First-principles data

1. copper dialuminide [I4/mcm, no. 140], V_Al–O complex, O adjacent to 3 Al: r²SCAN+rVV10 on rescaled r²SCAN geometries (remark: not checked against measurements) binding energy Eb between the vacancy and the O interstitial (zero-point vibrations omitted, positive if binding is favourable) 0.28 eV, energy released when the vacancy captures an interstitial O atom (positive if exothermic, with r²SCAN zero-point correction) 0.27 eV
2. ruthenium monoaluminide [Pm-3m, no. 221], V_Al–O complex, O coordinated by 2 Al and 2 Ru, one Ru displaced from its lattice site onto the Al sublattice: RPBE on rescaled r²SCAN geometries (remark: not checked against measurements; the lone vacancy reconstructs, with one Ru atom moved from its own site to a site of Al) binding energy Eb between the vacancy and the O interstitial (zero-point vibrations omitted, positive if binding is favourable) 0.99 eV, energy released when the vacancy captures an interstitial O atom (positive if exothermic, with r²SCAN zero-point correction) 1.01 eV